Computed values

Q: What does r2SCAN on r2SCAN+rVV10 geometries give for a surface Ti atom (bonded to 5 N, and to O of the adsorbate; 0.1 Å below the adsorbate-free surface's top heavy atom) beside intact adsorbed EtOH on clean TiN(100) (adsorbate coverage of 0.86 per nm²)?
A: The Bader charge of Ti (ground state) is 1.87 e and the Bader charge of Ti (with the core hole, counting its charge) is 1.49 e.